Li3AgLu4Te8 in P-3m1, #164 by hybrid DFT (HSE06) → energy of mixing from LiLuTe2 and AgLuTe2 in the P-3m1 structure 0.841 meV/atom